Simulation summary

PBEsol on HSE06 geometries run on zircon (O4SiZr), defect pair of an O vacancy defect and Al substituting for Si, charge +2, spin 1/2, about C1 symmetry, nucleus: Zr with 8 O at 2.11 to 2.31 Å, 2.18 Å from the atom with the most spin (remark: the isotropic part lacks core polarization) finished: Zr-91 spin-dipolar hyperfine constant A_dip (A∥ = A_iso + 2A_dip) = -0.70 MHz
HSE06-D3(BJ)//r²SCAN+rVV10 run on pristine (110) facet of GaP, reaction As(CH3)3(g) → As(CH3)2* + CH3* (dissociative adsorption; As(CH3)2 goes to the P atom and CH3 to the Ga atom) at two bonded surface atoms (bare Ga and bare P), 1.25 nm² surface cell (remark: not checked against measurements) finished: adsorption energy prior to reaction (negative values indicate binding) = -1.49 eV, E_rxn of the product vs. separated reactants = -1.51 eV